We ran r²SCAN on a (100)-oriented surface of PdCuAsO (space group P4/nmm) (d_slab = 5.8 Å) and found that its electronic DOS in a window of about ±0.2 eV centered on the Fermi energy is 0.678 states/eV per atom.
We ran r²SCAN on HfCuGaAl (space group Pmmm) and found that its electronic DOS in a window of about ±0.4 eV centered on the Fermi energy is 0.332 states/eV per atom.
We ran PET-OMAD-S (machine-learned potential) on La₂PtSe (space group R3̄m) and found that its Hill-averaged shear modulus G_H is 12.99 GPa, its Young's modulus (Voigt–Reuss–Hill average) is 36.77 GPa, its elastic stiffness c11 is 89.38 GPa, its elastic stiffness c12 is 60.34 GPa, its elastic stiffness c13 is 62.45 GPa and its elastic stiffness c33 is 103.7 GPa.
We ran BEEF-vdW on a Zr_{Sr} center (next to 7 Zn) in Sr₄MgZn₃ (space group Pmm2) (substitution level 1/16) (remark: doubtful: it includes the strain energy of another functional's geometry) and found that its substitution energy E_sub is 1.43 eV.